At the PBEsol+D3(BJ) level, MgCd3S2Se2 [#160] (remark: without LO-TO splitting) shows a highest optical phonon frequency at Γ of 328 cm-1.
At the DFT (PBEsol) level, FeBSi [#12] shows an E_f of -0.37 eV atom⁻¹.